Compound; Symmetry; Case; Method; Remark; Surface energy [J/m2]
hexagonal Laves phase ZrOs2; -; (10-12) slab; r²SCAN; -; 2.74
Ta3AlC2 MAX phase; -; (10-11) slab; r²SCAN; -; 2.53
Ti5N2; C2/c, No. 15; (21-1) slab; r²SCAN; -; 2.40
Zr4Rh2N; Fd-3m, No. 227; (100) slab; PBEsol; -; 2.21
Sr2HfS4; Pbca; (010) surface; r²SCAN; -; 0.51
Bi11NiF36; C2, No. 5; (201) slab; PBEsol; -; 0.41
BaNd2CoO5; Immm, No. 71; (015) slab; r²SCAN; may be polar; 1.16
Ba3SrSb2O9; P-1, No. 2; (2-10) slab; r²SCAN; -; 1.01